Calculated properties

compound & space group & system & theory & result \\
\hline
AgCuZnSiS4 & P21/c, No. 14 & - & DFT-HSE06 & calculated band-gap energy 2.91 eV \\
BaV2O5(SeO3) & Pnma, No. 62 & gap: HSE06 & the Bethe-Salpeter equation (on r2SCAN's bands) & BSE-calculated electron–hole binding energy of the lowest-lying spin-singlet exciton 1.104 eV; E(first bright exciton) − E(S_1) 0.000 meV; energy difference ΔE between the first non-dark singlet state and the lowest singlet state 0.000 meV; exciton singlet–triplet splitting 208.9 meV \\